Computed values

WO3 in No. 14, point defect Mo_W by DD-RSH-CAM (remark: this charge state isn't settled) -> d_NN(Mo–O) at q = +2 1.71 Å, displacement of Mo from the lattice site in charge state +2 0.44 Å
macedonite (PbTiO3), point defect Mo_Pb by HSE06 hybrid DFT -> d_NN(Mo–O) at q = +1 1.97 Å, displacement of Mo from the lattice site in charge state +1 0.58 Å
ordered PbZr0.5Ti0.5O3 in No. 160, point defect Mo_Pb, 3a site, CN = 9 (O), d_avg = 2.77 Å by DD-RSH-CAM (remark: this charge state isn't settled) -> d_NN(Mo–O) at q = -3 2.11 Å, displacement of Mo from the lattice site in charge state -3 1.35 Å